First-principles data

ordered Cd0.25Zn0.75O (space group No. 156), neutral oxygen monovacancy (site 3 of 4), 32-atom cell, from the pure elements | GGA-PBE (remark: doubtful: it includes the strain energy of another functional's geometry) | formation energy E_f: 1.4 eV
NbWV2O8 (space group No. 35), neutral vanadium monovacancy (site 1 of 2), 24-atom cell, from the pure elements | GGA-PBEsol (remark: doubtful) | formation energy E_f: 3.2 eV
9R-ZnS (space group R3m), neutral S vacancy (site 1 of 3), 24-atom cell, S-rich | GGA-PBE | formation energy E_f: 3.6 eV
NbS2 (space group No. 194), neutral sulfur monovacancy, 24-atom cell, S-rich | PBE+D3(BJ) | formation energy E_f: 2.7 eV
cubic perovskite SrTiO3, neutral hydrogen interstitial defect, 40-atom cell, from the pure elements | SevenNet-l3i5+D3(BJ) (machine-learned potential) | formation energy E_f: 3.1 eV
CuAu-ordered Al0.5Ga0.5As, neutral antisite arsenic on the gallium sublattice, 32-atom cell, from the pure elements | MACE-MPA-0 (machine-learned potential) | formation energy E_f: 1.5 eV
NaCuSe (space group P4/nmm), neutral Se vacancy, 24-atom cell, from the pure elements | PET-MAD-S 1.6 (machine-learned potential) | formation energy E_f: 3.0 eV
Na2Cu4S3 (space group No. 12), neutral antisite copper on the sodium sublattice (13-fold site), 36-atom cell, from the pure elements | PET-OMAD-S+D3(BJ) (machine-learned potential) | formation energy E_f: 2.5 eV